At the r²SCAN on HSE06 geometries level, Sc on In's site in bixbyite In2O3 in Ia-3 (charge +1, spin 1/2, on the In site with 6 O at a mean 2.19 Å, about C1 symmetry, nucleus: In with 5 O at 2.08 to 2.19 Å, 2.52 Å from the atom with the most spin) (remark: the isotropic part lacks core polarization) shows an isotropic ¹¹⁵In hyperfine coupling a of -213 MHz and an axial ¹¹⁵In hyperfine coupling b (A∥ = a + 2b) of -2.32 MHz.
At the DD-PBE0 on HSE06 geometries level, Zn on Ga's site in InGaZnO4 in P2/m (Ga and Zn ordered in rows, charge +1, spin 1, about Cs symmetry, nucleus: In with 6 O at 2.15 to 2.23 Å, 4.66 Å from the atom with the most spin) (remark: the isotropic part lacks core polarization) shows an isotropic ¹¹⁵In hyperfine coupling a of -20.3 MHz and an axial ¹¹⁵In hyperfine coupling b (A∥ = a + 2b) of 0.28 MHz.